Formula & Space group & Functional & Remark & Total energy relative to the CaF₂-type structure [meV per atom] \\
\hline
cotunnite strontium difluoride & - & PET-MAD-S 1.6+D3(BJ) (machine-learned potential) & - & 26.26 \\
ZrO2 & Pca21 & MACE-MPA-0 (machine-learned potential) & - & -51.49 \\
NiSi2 & I4/mmm & GFN1-xTB (tight binding) & doubtful: it relaxed to a cell whose proportions differ from the given one's by over 8% & 160.7 \\
polar orthorhombic hafnium dioxide & #29 & DFT-LDA & doubtful: it includes the strain energy of another functional's geometry & -38.39 \\